{"compound": "SrLa4Mg", "space_group": "P4/mmm", "method": "PBEsol", "calculated energy band gap [eV]": 0.00}
{"compound": "Sn2PtS4Se2", "space_group": "Cm", "system": "sheet, 1 ML", "method": "HSE06+D3", "calculated energy band gap [eV]": 1.97}
{"compound": "CoCu (0001) surface", "space_group": "R-3m", "system": "film thickness 16.4 Å", "method": "PBEsol", "calculated energy band gap [eV]": 0.00}
{"compound": "Ru3Ga2Al (100) surface", "space_group": "Cmmm", "system": "film thickness 6.3 Å", "method": "HSE06", "calculated energy band gap [eV]": 0.00}
{"compound": "Cs2AgBiCl6", "space_group": "I4/m", "method": "HSE06", "calculated energy band gap [eV]": 2.75, "experiment": "Cs2AgBiCl6 (double perovskite, Fm-3m): band gap = 2.77 eV"}
{"compound": "Ir3RhAl4 (100) surface", "space_group": "I4/mmm", "system": "film thickness 10.6 Å", "method": "HSE12", "calculated energy band gap [eV]": 0.00}
{"compound": "TiIrCoSi", "space_group": "F-43m", "method": "r2SCAN", "remark": "not the ground state", "calculated energy band gap [eV]": 0.22}
{"compound": "AgCu3In (001) surface", "space_group": "P-1", "system": "film thickness 18.2 Å", "method": "N12", "calculated energy band gap [eV]": 0.00}
{"compound": "Ta3Zn2N", "space_group": "P4132", "method": "HSE06", "calculated energy band gap [eV]": 0.00}
{"compound": "SrCuZn3", "space_group": "Cmcm", "method": "r2SCAN", "calculated energy band gap [eV]": 0.00}
{"compound": "BaPt2In", "space_group": "P6_3/mmc", "method": "optB88-vdW", "calculated energy band gap [eV]": 0.00}
{"compound": "Si3CSn2 (010) surface", "space_group": "Cm", "system": "film thickness 7.7 Å", "method": "HSE06", "calculated energy band gap [eV]": 0.00}
{"compound": "dirubidium chromium tetrachloride (100) surface", "space_group": "I4/mmm", "system": "film thickness 7.4 Å", "method": "HSE12s", "calculated energy band gap [eV]": 3.15}
{"compound": "HfTaAu (100) surface", "space_group": "P4/nmm", "system": "film thickness 6.9 Å", "method": "r2SCAN", "calculated energy band gap [eV]": 0.00}
{"compound": "Ca2Pd3", "space_group": "P4/mbm", "method": "HISS", "calculated energy band gap [eV]": 0.00}
{"compound": "NiTeS", "space_group": "P3m1", "system": "sheet, 1 layer", "method": "LDA (VWN)", "calculated energy band gap [eV]": 0.00}
{"compound": "PdPtNi3", "space_group": "Pm", "method": "HISS", "calculated energy band gap [eV]": 0.00}
{"compound": "calcium metagermanate (001) surface", "space_group": "C2/c", "system": "film thickness 5.4 Å", "method": "HSE06", "calculated energy band gap [eV]": 4.73}
{"compound": "Ba2AgCu", "space_group": "P21/m", "system": "(010) surface, 6.9 Å film", "method": "HSE06", "calculated energy band gap [eV]": 0.00}
{"compound": "LiLuTe2", "space_group": "P-3m1", "system": "(11-20) surface, 8.4 Å film", "method": "HSEsol", "calculated energy band gap [eV]": 2.46}
{"compound": "alpha′-Ag3In", "space_group": "Pm-3m", "method": "HSE06", "calculated energy band gap [eV]": 0.00}
{"compound": "Sr4Ca3", "space_group": "I4/mmm", "system": "(101) surface, 9.1 Å film", "method": "HSE06", "calculated energy band gap [eV]": 0.00}
{"compound": "MgAg5Ga6", "space_group": "C2/m", "system": "(010) surface, 8.8 Å film", "method": "HSE06", "calculated energy band gap [eV]": 0.00}
{"compound": "TiPd2Au4 (100) surface", "space_group": "C2/m", "system": "film thickness 13.5 Å", "method": "mBEEF", "calculated energy band gap [eV]": 0.00}